{"compound": "the aqueous cleavage of the Si-H bond of SiH2(SiH3)-H (a cluster model of silicon) by OH⁻", "system": "3 further explicit waters, etchant at 1 mol/L, associative path", "method": "ωB97M-V/SMD//B3LYP-D4", "remark": "this method missed its lab check; the change with temperature is unreliable", "Gibbs free energy barrier at 80 °C (largest rise from the reactants or any preceding minimum) [kJ mol⁻¹]": 74.6, "log10(k_Eyring/s⁻¹) per bond at 80 °C with 1 mol/L etchant": 1.8}
{"compound": "reaction between adsorbed IrCl₃ and one hydrogen adatom yielding surface-bound IrCl₂ and HCl on the Si-terminated (011) face of IrSi (axes chosen so that b < a < c)", "method": "RPBE//rev-vdW-DF2", "remark": "a bond is so stretched that an adsorbate may be little more than its pieces; a lower path, on which other bonds change too, may exist", "energy barrier measured from the isolated adsorbed reactants [eV]": 0.89}
{"compound": "gas-phase dissociative ionization e⁻ + Ti(NMe2) → Ti + NMe2⁺ + 2 e⁻", "method": "ωB97M-V//ωB97X-D3(BJ)", "remark": "not checked against measurements; a ground state's spin is unsure; the ion is taken intact, though it has a lower isomer", "Eth (thermochemical, 0 K) [eV]": 11.50}
{"compound": "the aqueous equilibrium [Mn(OH)2(H2O)3] ⇌ [Mn(OH)3(H2O)]⁻ + H2O + H⁺", "method": "ωB97M-V/SMD//B3LYP-D4 with no outer waters and a literature proton hydration energy", "remark": "this method missed its lab check; the method's mean absolute error on like measurements is 4.1 log units", "pKa (25 °C)": 11.8, "standard molar Gibbs energy of reaction at 25 °C [kJ mol⁻¹]": 67.4}
{"compound": "gas-phase ion-pair formation e⁻ + AuMe(N2) → Au(N2)⁻ + CH3⁺ + e⁻", "method": "PBE0-D3(BJ)//ωB97X-D3(BJ)", "remark": "not checked against measurements", "Eth (thermochemical, 0 K) [eV]": 11.11}
{"compound": "diamond cubic silicon", "space_group": "No. 227", "system": "S(Si)–Nᵢ complex, charge +1, Cs symmetry, local vibrational mode: the highest of 3", "method": "r2SCAN", "proportion of the vibrational mode's kinetic energy localised on the nitrogen of the defect": 0.81, "fractional contribution to the mode kinetic energy from a Si neighbour 1.71 Å away from the N of the defect": 0.08, "fractional contribution to the mode kinetic energy from a Si neighbour 1.73 Å away from the N of the defect": 0.06, "fractional contribution to the mode kinetic energy from a Si neighbour 1.76 Å away from the N of the defect": 0.04, "displacement angle θ relative to ⟨111⟩ (defect N) [°]": 10}
{"compound": "an isolated pair of neutral Ca and Ta atoms", "system": "lowest electronic state found, relative to the separate atoms", "method": "scalar-relativistic ωB97M-V", "remark": "not checked against measurements; lacks spin-orbit coupling, which matters here", "interatomic potential at 1.6 Å [eV]": 11.67, "interatomic potential at 1.8 Å [eV]": 5.120, "interatomic potential at 2 Å [eV]": 2.587, "interatomic potential at 2.2 Å [eV]": 1.295, "interatomic potential at 2.4 Å [eV]": 0.507}
{"compound": "hydroxylated α-Al₂O₃(0001) surface with 15.3 bridging OH groups per nm²", "system": "O atom (in C2H6AlO3; bonded to 2 O) of the adsorbed product of the step O-AlMe2* + O3 → O-AlMe(CH2-OOOH)* (earlier: AlMe3 monomer binds at O-H and loses Me as CH4), 0.73 nm⁻² coverage", "method": "r2SCAN+rVV10", "remark": "the product may have lower forms", "O-O bond length (min) [angstrom]": 1.44, "longest O–O bond [angstrom]": 1.47, "height h above the top non-H atom of the adsorbate-free slab [angstrom]": 3.1}
{"compound": "the reaction AlF* → Al* + F* on Al-terminated γ-TiAl(110)", "method": "rev-vdW-DF2", "remark": "the saddle has no imaginary mode on a rigid slab", "dTS(Al-F), breaking bond [angstrom]": 2.91, "net charge on the adsorbate at the saddle point (Bader partitioning) [e]": -1.09, "zero-point vibrational energy correction to the forward reaction barrier [eV]": -0.02}
{"compound": "low-density non-crystalline InGaZnO₄ (mass density 5.24 g/cm³)", "system": "Zn atom (bonded to 4 O at 1.92 to 2.22 Å), undefected host, quenched structure no. 2", "method": "HSE06 on r2SCAN geometries", "remark": "such values missed their lab check; a learned potential made the glass; the sign means little, as η is near 1", "⁶⁷Zn quadrupole coupling C_Q (eQV_zz/h) [MHz]": 28.4}
{"compound": "P42/nmc HfO₂ containing 12.5 cation% P and compensating cation vacancies on 3.12% of the cation sites", "system": "zero pressure, one Hf₂₇P₄O₆₄ SQS", "method": "r2SCAN+rVV10", "remark": "the tetragonal cell is distorted, and is tetragonal only on average", "effective number of nearest neighbors of P": 4.0, "average bond distance of P to its bonded neighbors [angstrom]": 1.556, "effective number of nearest neighbors of Hf": 6.1, "average bond distance of Hf to its bonded neighbors [angstrom]": 2.107, "effective number of nearest neighbors of O": 2.6, "average bond distance of O to its bonded neighbors [angstrom]": 1.963}
{"compound": "the aqueous equilibrium [Ir(OH)3(H2O)3]⁺ ⇌ [Ir(OH)4(H2O)2] + H⁺", "method": "r2SCAN-D4/SMD//B3LYP-D4 with 12 explicit outer waters", "remark": "the same calculation in ωB97M-V/SMD missed its lab check; the method's mean absolute error on like measurements is 2.6 log units", "pKa (25 °C)": 2.3}
{"compound": "amorphous In-Ga-Zn oxide (In:Ga:Zn = 3:2:1)", "system": "O atom (bonded to 1 In, 1 Ga and 1 Zn; to 2 Ga and 1 Zn without the defect; 1.47 Å from the defect) at interstitial H (charge -1; as a hydroxyl; nearest metals Ga at 2.3 Å, Zn at 2.5 Å, Ga at 2.6 Å, In at 2.8 Å and In at 2.8 Å)", "method": "r2SCAN", "remark": "such values missed their lab check; a learned potential made the glass; metals trap two of the electrons, and in HSE06 such forms are almost never as stable as charge +1; includes a lasting rearrangement of the glass", "NQCC C_Q for ¹⁷O [MHz]": -4.28, "asymmetry parameter η of the electric field gradient tensor": 0.71}
{"compound": "SiC", "space_group": "F-43m", "system": "Pb on Si's site at the intrinsic stacking fault on (111), charge 0, relative to its site in the bulk", "method": "r2SCAN (VASP)", "remark": "not checked against measurements", "segregation energy in a hexagonally stacked layer 0.3 Å from the fault centre towards the cation face [eV]": -0.022, "relative defect energy ΔE at a hexagonal (h) site 2.2 Å from the fault mid-plane towards the anion-polar face [eV]": -0.045, "site energy at 2.8 Å from the fault center toward the cation face (cubic stacking) [eV]": 0.040, "E_site (cubic stacking, 4.7 Å from the fault midplane toward the anion face) [eV]": 0.009, "E_site (cubic stacking, 12.3 Å from the fault midplane toward the anion face) [eV]": 0.000}
{"compound": "the gas-phase reaction Ti(NMe2)3(NEt2) → TiH(NMe2)3 + EtN=CHMe", "method": "PBE0-D3(BJ)", "remark": "not checked against measurements", "ΔH_298K for the reaction [kJ mol⁻¹]": 177.1, "reaction entropy at 298 K and 1 bar [J/(mol K)]": 177}
{"compound": "neutral Al atom interacting with a neutral Kr atom in vacuum", "system": "most stable electronic state found, E = 0 for the dissociated atoms", "method": "scalar-relativistic Hartree-Fock", "remark": "not checked against measurements", "interatomic potential at 0.2 Å [eV]": 8902.6, "interatomic potential at 0.25 Å [eV]": 5566.3, "interatomic potential at 0.3 Å [eV]": 3628.7, "interatomic potential at 0.35 Å [eV]": 2472.3, "interatomic potential at 0.4 Å [eV]": 1759.4, "interatomic potential at 0.45 Å [eV]": 1300.8}
{"compound": "non-crystalline In–Ga–Zn oxide with [In]:[Ga]:[Zn] = 2:1:2", "system": "O atom (bonded to 1 In, 1 Ga and 2 Zn at 1.87 to 2.26 Å), undefected host, quenched structure no. 4", "method": "LAK on r2SCAN geometries", "remark": "such values missed their lab check; a learned potential made the glass", "NQCC C_Q for ¹⁷O [MHz]": 2.05}
{"compound": "monoclinic HfO₂ (P21/c), 6.25% Si on cation sites, with adjacent dopant planes stacked along the polar phase's c axis", "system": "relaxed lattice, Hf₃₀Si₂O₆₄ simulation cell", "method": "LDA", "remark": "not checked against measurements", "energy difference from the polar Pca2_1 phase, E − E(Pca2_1) [meV per formula unit]": -41.4}
{"compound": "CH₃NCH/Mo(111) adsorption system", "method": "rev-vdW-DF2", "remark": "this method missed its lab check", "E_form (ref. CH₄(g), NH₃(g), H₂(g)) [eV]": 1.23}
{"compound": "4L-WSe₂ with the stacking sequence AbA-CaC-AbA-BaB", "system": "bottom-up stacking notation, uppercase anions", "method": "optB86b-vdW", "remark": "not checked against measurements", "lattice constant (fixed at the monolayer value) [angstrom]": 3.297, "interlayer binding energy per interface [meV/Å²]": 24.99, "potential step (top vacuum minus bottom vacuum) [mV]": -0.1, "vertical 2D polarization (up is positive) [pC/m]": -0.001}
{"compound": "the third transition state in the aqueous oxidation of the Ge-Si bond of Ge(SiH3)2(OH)-SiH3 (a cluster model of SiGe) by H2O2", "system": "3 further explicit waters, etchant at 1 mol/L, multistep oxidation; at this point: Ge-O forms, O-O breaks and 2 H transfers", "method": "ωB97M-V/SMD//B3LYP-D4", "WBI(Ge–Si_leaving)": 0.20, "IAO partial charge of the central Ge [e]": 0.08, "q_IAO(leaving Si) [e]": 0.92, "WBI(Ge–O, forming)": 0.18}
{"compound": "bare Ru(0001) versus amorphous Ta2O5 with 4.7 OH per nm²", "system": "initial uptake of bis(ethylcyclopentadienyl)ruthenium after the inhibitor trimethoxy(propyl)silane (100 Pa; a full layer wherever it stays), precursor at 10 Pa", "method": "transition-state theory on rev-vdW-DF2//r2SCAN+rVV10 (no better than guessing on published processes)", "remark": "this method missed its lab check on sticking probabilities; first steps on ideal surfaces, not a film's selectivity; one patch of a glass that a learned potential made; the slab has a lower form; this approach missed its lab check on selectivity; uptake on Ru(0001) is rough; uptake on Ta2O5 is rough", "log10 of the uptake rate ratio of Ru(0001) to Ta₂O₅ at 150 °C": 0.9, "log10 of the uptake rate ratio of Ru(0001) to Ta₂O₅ at 250 °C": 0.2}
{"compound": "H₃PO₄-assisted hydrolysis of the Si–O bond in Si(OH)₃-OSn(OH)₃ (tin silicate cluster model) in aqueous solution", "system": "3 extra explicit H2O, [etchant] = 1 M, associative pathway", "method": "ωB97M-V/C-PCM//B3LYP-D4", "remark": "this method missed its lab check; includes the metal's uptake of water; the metal may hold too few waters; forms with a further bridge, which can be much lower, were left out", "Gibbs energy change ΔG for forming the prereaction complex from the separated reactants at 25 °C [kJ mol⁻¹]": -40.4, "Gibbs free energy change at 25 °C from the separated reactants to transition state 1 (Si-O bond-forming step) [kJ mol⁻¹]": 27.7, "ΔG for forming the first intermediate, an adduct, from the separate reactants at 25 °C [kJ mol⁻¹]": 21.8, "ΔG of TS2 vs. separated reactants (H transfer, 25 °C) [kJ mol⁻¹]": 17.0, "Gibbs free energy change from the separated reactants to the second intermediate, an adduct, at 25 °C [kJ mol⁻¹]": 18.3, "G(INT3, adduct) − G(separated reactants) at 25 °C [kJ mol⁻¹]": 6.4}
{"compound": "adsorbate-free W(110)", "system": "reaction N2H4 → NHNH2* + H* (dissociative adsorption), 1.13 nm² supercell", "method": "transition-state theory on rev-vdW-DF2//r2SCAN+rVV10", "remark": "r2SCAN+rVV10 missed its lab check on barriers", "log₁₀ of the first-order rate constant for reaction from the adsorbed state, in s⁻¹, at 100 °C": 6.8, "log₁₀ of the first-order rate constant for reaction from the adsorbed state, in s⁻¹, at 200 °C": 8.1, "log₁₀ of the first-order rate constant for reaction from the adsorbed state, in s⁻¹, at 300 °C": 8.9, "log₁₀ of the first-order rate constant for reaction from the adsorbed state, in s⁻¹, at 400 °C": 9.5}